Calculated properties

Calculations on a Ga atom (bonded to 4 O at 1.78 to 1.89 Å) (the lower in coupling of 2 such) in amorphous gallium zinc oxide with an atomic Ga:Zn ratio of 1:1 (non-defective cell, melt-quench realization 4) with r2SCAN with semicore states (remark: such values missed their lab check; a learned potential made the glass) yield a ⁷¹Ga C_Q of -20.9 MHz.

Calculations on a Ga atom (bonded to 4 O; 3.49 Å from the defect) at an O vacancy holding one H (charge +1; as H on metal; the missing O was bonded to 3 Ga; nearest metals Ga at 2.0 Å, Ga at 2.1 Å, Ga at 2.2 Å, In at 3.5 Å and In at 3.7 Å) in amorphous indium gallium oxide with an atomic In:Ga ratio of 1:5 with r²SCAN (remark: such values missed their lab check; a learned potential made the glass) yield a ⁷¹Ga C_Q of 22.1 MHz and an EFG tensor asymmetry of 0.57.

With HSE06 on r2SCAN geometries, we obtain for a Ga atom (neighbours O at 1.87, 1.92, 1.96 and 1.97 Å; H at 1.69 Å; nearest metal Zn at 2.77 Å; 1.69 Å from the defect) at an O vacancy holding two H (charge 0; as two H on metals; the missing O was bonded to 3 Ga; nearest metals Ga at 1.8 Å, Ga at 2.1 Å, Ga at 2.2 Å, Ga at 3.1 Å and Zn at 3.4 Å) in amorphous gallium zinc oxide with an atomic Ga:Zn ratio of 5:1 (remark: such values missed their lab check; a learned potential made the glass) a ⁷¹Ga C_Q of 16.4 MHz and an EFG tensor asymmetry of 0.52.

With HSE06 on r2SCAN geometries, we obtain for a Ga atom (bonded to 4 O; 3.44 Å from the defect) at an O vacancy holding one H (charge -1; as H on metal; the missing O was bonded to 3 Ga; nearest metals Ga at 1.5 Å, Ga at 1.8 Å, Ga at 2.2 Å, Ga at 3.3 Å and Ga at 3.4 Å) in amorphous Ga2O3 (remark: such values missed their lab check; a learned potential made the glass; metals trap two of the electrons; the sign means little, as η is near 1) a ⁷¹Ga C_Q of -19.3 MHz.

With HSE06 on r2SCAN geometries, we obtain for a Ga atom (bonded to 4 O; 3.49 Å from the defect) at an O vacancy (charge 0; the missing O was bonded to 3 Ga; nearest metals Ga at 1.4 Å, Ga at 1.9 Å, Ga at 2.7 Å, Zn at 3.2 Å and Ga at 3.5 Å) in amorphous gallium zinc oxide with an atomic Ga:Zn ratio of 2:1 (remark: such values missed their lab check; a learned potential made the glass) a ⁷¹Ga C_Q of 30.4 MHz.

Calculations on a Ga atom (bonded to 4 O at 1.78 to 1.87 Å) in amorphous indium gallium oxide with an atomic In:Ga ratio of 1:2 (non-defective cell, melt-quench realization 8) with LAK on r2SCAN geometries (remark: such values missed their lab check; a learned potential made the glass; the sign means little, as η is near 1) yield a ⁷¹Ga C_Q of -17.9 MHz.

Calculations on a Ga atom (bonded to 6 O; 3.82 Å from the defect) at an O vacancy holding two H (charge +2; as one H on metal and a hydroxyl; the missing O was bonded to 1 In, 1 Ga and 1 Zn; nearest metals Ga at 2.0 Å, In at 2.2 Å, Zn at 2.2 Å, Ga at 3.2 Å and Ga at 3.8 Å) in amorphous In-Ga-Zn oxide (In:Ga:Zn = 1:4:1) with HSE06 on r2SCAN geometries (remark: such values missed their lab check; a learned potential made the glass) yield a ⁷¹Ga C_Q of -19.3 MHz.

Calculations on a Ga atom (bonded to 4 O; 3.11 Å from the defect) at interstitial H (charge -1; as H on metal; nearest metals In at 1.7 Å, In at 3.0 Å, Ga at 3.1 Å, Ga at 3.3 Å and Ga at 3.6 Å) in amorphous 2:3:1 indium-gallium-zinc oxide with HSE06 on r2SCAN geometries (remark: such values missed their lab check; a learned potential made the glass; usually not the lowest form at this charge) yield a ⁷¹Ga C_Q of 14.8 MHz.

With r2SCAN with semicore states, we obtain for a Ga atom (bonded to 4 O at 1.82 to 1.88 Å) in amorphous 1:3:6 indium-gallium-zinc oxide (non-defective cell, melt-quench realization 5) (remark: such values missed their lab check; a learned potential made the glass) a ⁷¹Ga C_Q of -13.3 MHz.

With r2SCAN with semicore states, we obtain for a Ga atom (bonded to 4 O at 1.81 to 1.90 Å) in amorphous In-Ga-Zn oxide (In:Ga:Zn = 3:2:1) (defect-free, quenched sample 3) (remark: such values missed their lab check; a learned potential made the glass; the sign means little, as η is near 1) a ⁷¹Ga C_Q of -14.4 MHz.

Calculations on a Ga atom (bonded to 4 O; 3.70 Å from the defect) at an O vacancy holding one H (charge +1; as H on metal; the missing O was bonded to 1 In and 2 Ga; nearest metals Ga at 1.6 Å, In at 2.1 Å, Ga at 2.1 Å, In at 3.5 Å and Ga at 3.7 Å) in amorphous indium gallium oxide with an atomic In:Ga ratio of 1:1 with HSE06 on r2SCAN geometries (remark: such values missed their lab check; a learned potential made the glass) yield a ⁷¹Ga C_Q of 33.0 MHz.

Calculations on a Ga atom (with a share of the trapped electrons; neighbours O at 1.94, 1.94 and 2.02 Å; nearest metal Zn at 2.43 Å; 1.6 Å from the defect) at an O vacancy holding one H (charge -1; as H on metal; the missing O was bonded to 1 Ga and 2 Zn; nearest metals Zn at 1.5 Å, Ga at 1.6 Å, Zn at 1.9 Å, Ga at 3.2 Å and Zn at 3.2 Å) in amorphous gallium zinc oxide with an atomic Ga:Zn ratio of 1:2 with r²SCAN (remark: such values missed their lab check; a learned potential made the glass; metals trap two of the electrons, and in HSE06 such forms are almost never as stable as charge +1) yield a ⁷¹Ga C_Q of -28.3 MHz and an EFG tensor asymmetry of 0.79.